Simulation summary

- antifluorite dipotassium polonide(111) surface, film thickness 9.6 Å: HSE06 E_surf 0.13 J m⁻²
- Cd4Se3Te(11-20) surface (space group #160), film thickness 6.6 Å: r2SCAN E_surf 0.34 J m⁻²
- AuCu2Zn(110) surface (space group #47), film thickness 13.1 Å: HSE06 (remark: doubtful: it includes the strain energy of another functional's geometry) E_surf 0.99 J m⁻²
- AgCu2Al(001) surface (space group #59), film thickness 14.0 Å: GAM (remark: doubtful: it includes the strain energy of another functional's geometry) E_surf 1.17 J m⁻²
- rhombohedral sodium azide(11-20) surface, film thickness 10.9 Å: TM (remark: doubtful: it includes the strain energy of another functional's geometry) E_surf 0.27 J m⁻²
- molybdenum boron carbide (Mo2BC) (space group #63), (001) surface plane, film thickness 9.1 Å: HSE06 (remark: doubtful: it includes the strain energy of another functional's geometry) E_surf 3.20 J m⁻²
- CsVCl6(010) surface (space group #12), film thickness 17.2 Å: MS0 (remark: doubtful: it includes the strain energy of another functional's geometry) E_surf 0.05 J m⁻²
- MgScRhZn (space group F-43m), (110) surface, 9.0 Å film: BEEF-vdW (remark: doubtful: it includes the strain energy of another functional's geometry) E_surf 1.22 J m⁻²
- Mg5PdCu4(110) surface (space group #123), film thickness 4.4 Å: r²SCAN+SOC (remark: doubtful: it includes the strain energy of another functional's geometry) E_surf 1.03 J m⁻²
- Rh4InSn6(001) surface (space group #121), film thickness 4.8 Å: WC (remark: doubtful: it includes the strain energy of another functional's geometry) E_surf 1.22 J m⁻²
- PtAg3(010) surface (space group #12), film thickness 5.7 Å: BEEF-vdW (remark: doubtful: it includes the strain energy of another functional's geometry) E_surf 1.06 J m⁻²
- AgCuZn2(100) surface (space group #119), film thickness 5.6 Å: r2SCAN E_surf 1.24 J m⁻²
- HgZnS2(010) surface (space group #26), film thickness 20.7 Å: r2SCAN E_surf 0.26 J m⁻²
- orthorhombic potassium cyanide(001) surface (space group #59), film thickness 5.3 Å: N12-SX (remark: doubtful: it includes the strain energy of another functional's geometry) E_surf 0.28 J m⁻²
- TaPt8(001) surface (space group #139), film thickness 3.9 Å: HISS (remark: doubtful: it includes the strain energy of another functional's geometry) E_surf 2.30 J m⁻²
- Y5Pd4Ga (space group P4/mmm), (110) surface, 4.9 Å film: HSE06 (remark: doubtful: it includes the strain energy of another functional's geometry) E_surf 1.04 J m⁻²
- MoPt5(010) surface (space group #65), film thickness 17.7 Å: MACE-MPA-0 (machine-learned potential) E_surf 1.63 J m⁻²
- MgSc2Hf(10-10) surface (space group #166), film thickness 5.5 Å: LDA (remark: doubtful: it includes the strain energy of another functional's geometry) E_surf 1.52 J m⁻²
- Sc4TiSb5(001) surface (space group #139), film thickness 14.4 Å: vdW-DF2 (remark: doubtful: it includes the strain energy of another functional's geometry) E_surf 0.43 J m⁻²
- BaMg2AgZn(100) surface (space group #107), film thickness 6.8 Å: r²SCAN+SOC E_surf 0.69 J m⁻²
- B3N2P(100) surface (space group #119), film thickness 4.2 Å: r2SCAN E_surf 1.69 J m⁻²
- Al3BN2P2(11-20) surface (space group #156), film thickness 8.2 Å: vdW-DF-cx (remark: doubtful: it includes the strain energy of another functional's geometry) E_surf 0.91 J m⁻²
- Y2Cr2CSi2(100) surface (space group #12), film thickness 4.3 Å: HSE06 (remark: doubtful: it includes the strain energy of another functional's geometry) E_surf 1.41 J m⁻²
- RhCu2In(100) surface (space group #119), film thickness 7.8 Å: MACE-MPA-0 (machine-learned potential) E_surf 1.21 J m⁻²
- CaZnSn (space group F-43m), (110) surface, 7.0 Å film: optB88-vdW (remark: doubtful: it includes the strain energy of another functional's geometry) E_surf 0.87 J m⁻²
- Y2Ni2Te(11-20) surface (space group #187), film thickness 8.0 Å: HSE03 (remark: doubtful: it includes the strain energy of another functional's geometry) E_surf 1.06 J m⁻²
- InAlSbAs(11-20) surface (space group #156), film thickness 4.3 Å: HISS (remark: doubtful: it includes the strain energy of another functional's geometry) E_surf 0.49 J m⁻²
- Zr2Ti3Si4(010) surface (space group #14), film thickness 10.2 Å: r2SCAN E_surf 2.48 J m⁻²
- Ti5Se4 (space group I4/m), (001) surface, 6.9 Å film: LDA (remark: doubtful: it includes the strain energy of another functional's geometry) E_surf 1.67 J m⁻²
- InGaAl3As5(010) surface (space group #8), film thickness 4.1 Å: HSE06 E_surf 0.57 J m⁻²
- Nb2Pt3(001) surface (space group #71), film thickness 21.2 Å: r²SCAN+SOC (remark: doubtful: it includes the strain energy of another functional's geometry) E_surf 2.58 J m⁻²
- Pt8PdCu2 (space group C2/m), (001) surface, 11.8 Å film: EAM (force field) E_surf 2.63 J m⁻²